Computed values

At the r2SCAN level, Pb6ZrO8 (I4/mmm) shows a G-modulus of 21 GPa and a Young's modulus (Y) of 52 GPa.
At the r2SCAN level, cubic La2O3 (Ia-3) shows a G-modulus of 43 GPa and a Young's modulus (Y) of 114 GPa.
According to r2SCAN, dysprosium borate (R-3c) (temperature: 300) has a κL,c(300 K) from DFT (r2SCAN) + phonon BTE of 4.55 W/(m K).
At the r2SCAN+rVV10 level, Li4CuAgSb2 (I-42d) shows a formation energy from the elements of -0.5 eV/atom.